DFT results

Sr2SCl2 [#164], on the lattice of Ca2SCl2
functional: HSE06+D3
theoretical smallest direct gap: 4.868 eV

NbAsS [#71], +3% uniaxial strain along [001]
functional: LDA
mean atomic volume: 16.9 Å^3/atom